Simulation summary

With r²SCAN+rVV10, we obtain for SrLa3Te4 [Cmmm] a density of 6.12 g/cm^3, an energy relative to the most stable decomposition products of 26 meV atom⁻¹, an E_coh per atom of 4.92 eV atom⁻¹ and a DOS at the Fermi level of 0.56 per eV per atom.
In the lab, Ti3InN (Pm-3m) shows a density of 6.15 g/cm³ (cubic, X-ray density). Calculations on Ti3InN [Pm-3m] with DFT (PBEsol) yield a density of 6.33 g/cm^3, an energy relative to the most stable decomposition products of 14 meV atom⁻¹ and a DOS at the Fermi level of 0.92 per eV per atom.
With r²SCAN+rVV10, we obtain for In4SSe3 [R3m, no. 160] a density of 5.28 g/cm^3, an energy relative to the most stable decomposition products of 8 meV atom⁻¹ and an E_coh per atom of 3.38 eV atom⁻¹.
With DFT (r2SCAN), we obtain for Ba2SrWO6 [C2/m] a density of 6.73 g/cm^3, an energy relative to the most stable decomposition products of -37 meV atom⁻¹ and an E_coh per atom of 6.08 eV atom⁻¹.
With DFT (r2SCAN), we obtain for Ba2In2Bi3 [C2/m] a density of 7.00 g/cm^3, an energy relative to the most stable decomposition products of 23 meV atom⁻¹, an E_coh per atom of 2.95 eV atom⁻¹ and a DOS at the Fermi level of 0.19 per eV per atom.
With DFT (r2SCAN), we obtain for BeN4Si2Zn [Pc, no. 7] a density of 4.17 g/cm^3, an energy relative to the most stable decomposition products of 31 meV atom⁻¹ and an E_coh per atom of 5.37 eV atom⁻¹.
With r²SCAN+rVV10, we obtain for HfS5SeZr [Pm, no. 6] a density of 4.96 g/cm^3, an energy relative to the most stable decomposition products of 10 meV atom⁻¹ and an E_coh per atom of 5.23 eV atom⁻¹.
With DFT (r2SCAN), we obtain for AlGe [P-1, no. 2] a density of 3.91 g/cm^3, an energy relative to the most stable decomposition products of 51 meV atom⁻¹, an E_coh per atom of 3.68 eV atom⁻¹ and a DOS at the Fermi level of 0.02 per eV per atom.
With DFT (r2SCAN), we obtain for Cd4MgTh [P6/mmm, no. 191] a density of 8.16 g/cm^3, an energy relative to the most stable decomposition products of -4 meV atom⁻¹, an E_coh per atom of 2.16 eV atom⁻¹ and a DOS at the Fermi level of 0.45 per eV per atom.
With DFT (r2SCAN), we obtain for B2MoNb2 [P4/mbm, no. 127] a density of 8.25 g/cm^3, an energy relative to the most stable decomposition products of -39 meV atom⁻¹, an E_coh per atom of 6.89 eV atom⁻¹ and a DOS at the Fermi level of 0.26 per eV per atom.
Calculations on Sc6Se5 [P-3m1] with DFT (r2SCAN) yield a density of 4.76 g/cm^3, an E_coh per atom of 5.00 eV atom⁻¹ and a DOS at the Fermi level of 0.529 per eV per atom.
With r²SCAN+rVV10, we obtain for NdRh6Sb4 [P-6m2, no. 187] a density of 10.42 g/cm^3, an energy relative to the most stable decomposition products of -14 meV atom⁻¹ and a DOS at the Fermi level of 0.52 per eV per atom.
Calculations on HoMn2Si2 [I4/mmm, no. 139] with DFT (r2SCAN) yield a density of 7.05 g/cm^3, an energy relative to the most stable decomposition products of -56 meV atom⁻¹ and a DOS at the Fermi level of 0.37 per eV per atom.
With optB86b-vdW, we obtain for Tb2CI2 [P-3m1] a density of 7.19 g/cm^3 and an energy relative to the most stable decomposition products of 27 meV atom⁻¹.
Calculations on Ba6BiP3 [Pmn21, no. 31] with r²SCAN+rVV10 yield a density of 4.60 g/cm^3, an energy relative to the most stable decomposition products of 34 meV atom⁻¹ and an E_coh per atom of 3.86 eV atom⁻¹.
With r²SCAN+rVV10, we obtain for Au2GeSe4Sr [I222, no. 23] a density of 6.84 g/cm^3, an energy relative to the most stable decomposition products of 33 meV atom⁻¹ and an E_coh per atom of 3.76 eV atom⁻¹.
When AsLiO3 (C2/c) is measured, the density is 3.66 g/cm³ (single crystal, pycnometry). With DFT (r2SCAN), we obtain for AsLiO3 [C2/c, no. 15] a density of 3.72 g/cm^3, an energy relative to the most stable decomposition products of 27 meV atom⁻¹ and an E_coh per atom of 4.28 eV atom⁻¹.
Calculations on Nb2Ga4C5 [R-3m] with DFT (r2SCAN) yield a density of 6.71 g/cm^3, an energy relative to the most stable decomposition products of 355 meV atom⁻¹, an E_coh per atom of 5.55 eV atom⁻¹ and a DOS at the Fermi level of 0.15 per eV per atom.
Experimentally, AlCo (Pm-3m) has a density of 6.07 g/cm³ (pycnometric). With DFT (PBEsol), we obtain for B2 AlCo [Pm-3m, no. 221] a density of 6.34 g/cm^3, an energy relative to the most stable decomposition products of -108 meV atom⁻¹ and a DOS at the Fermi level of 0.35 per eV per atom.
Calculations on Ga2SSe2 [Imm2, no. 44] with rev-vdW-DF2 yield a density of 4.54 g/cm^3 and an energy relative to the most stable decomposition products of 7 meV atom⁻¹.
Calculations on Cu2GaZr [Fm-3m, no. 225] with DFT (r2SCAN) yield a density of 8.10 g/cm^3, an energy relative to the most stable decomposition products of 61 meV atom⁻¹, an E_coh per atom of 4.41 eV atom⁻¹ and a DOS at the Fermi level of 0.28 per eV per atom.
With r²SCAN+rVV10, we obtain for Cd3Se4TeZn2 [Imm2, no. 44] a density of 5.64 g/cm^3, an energy relative to the most stable decomposition products of 29 meV atom⁻¹ and an E_coh per atom of 2.76 eV atom⁻¹.
Calculations on BaP10Si7 [P1, no. 1] with r²SCAN+rVV10 yield a density of 2.91 g/cm^3, an energy relative to the most stable decomposition products of -42 meV atom⁻¹ and an E_coh per atom of 4.34 eV atom⁻¹.
Calculations on AuCa3Ge3 [C2/m, no. 12] with DFT (r2SCAN) yield a density of 5.47 g/cm^3, an energy relative to the most stable decomposition products of -3 meV atom⁻¹, an E_coh per atom of 3.82 eV atom⁻¹ and a DOS at the Fermi level of 0.23 per eV per atom.
Calculations on H5Mn8 [P-3m1, no. 164] with DFT (r2SCAN) yield a density of 6.04 g/cm^3, an energy relative to the most stable decomposition products of 28 meV atom⁻¹, an E_coh per atom of 2.90 eV atom⁻¹ and a DOS at the Fermi level of 0.40 per eV per atom.
Calculations on antiperovskite CEr3Tl with DFT (r2SCAN) yield a density of 10.58 g/cm^3, an energy relative to the most stable decomposition products of -164 meV atom⁻¹ and a DOS at the Fermi level of 0.05 per eV per atom.
When O2Pb (Pbcn) is measured, the density is 9.67 g/cm³ (α). When O2Pb (P42/mnm) is measured, the cohesive energy is 970.7 kJ/mol (standard enthalpy of atomisation at 298 K). Calculations on scrutinyite (O2Pb) with DFT (r2SCAN) yield a density of 9.66 g/cm^3, an energy relative to the most stable decomposition products of -44 meV atom⁻¹, an E_coh per atom of 3.80 eV atom⁻¹ and a DOS at the Fermi level of 0.02 per eV per atom.
With DFT (r2SCAN), we obtain for Ga2La3Zn3 [Cmcm, no. 63] a density of 6.58 g/cm^3, an energy relative to the most stable decomposition products of 26 meV atom⁻¹, an E_coh per atom of 3.27 eV atom⁻¹ and a DOS at the Fermi level of 0.60 per eV per atom.
Calculations on HfTe [P4/nmm] with r²SCAN+rVV10 yield a density of 10.27 g/cm^3, an energy relative to the most stable decomposition products of 12 meV atom⁻¹, an E_coh per atom of 5.40 eV atom⁻¹ and a DOS at the Fermi level of 0.56 per eV per atom.
Calculations on Nb2Rh5 [Cmmm, no. 65] with DFT (r2SCAN) yield a density of 11.33 g/cm^3, an energy relative to the most stable decomposition products of 3 meV atom⁻¹, an E_coh per atom of 6.29 eV atom⁻¹ and a DOS at the Fermi level of 0.57 per eV per atom.
Calculations on clathrate-I Au3Ba4Si20 with DFT (r2SCAN) yield a density of 4.94 g/cm^3, an energy relative to the most stable decomposition products of -16 meV atom⁻¹, an E_coh per atom of 4.46 eV atom⁻¹ and a DOS at the Fermi level of 0.36 per eV per atom.
Calculations on CaN3Ti2 [P-3m1, no. 164] with DFT (PBEsol) yield a density of 4.67 g/cm^3, an energy relative to the most stable decomposition products of -8 meV atom⁻¹ and a DOS at the Fermi level of 0.28 per eV per atom.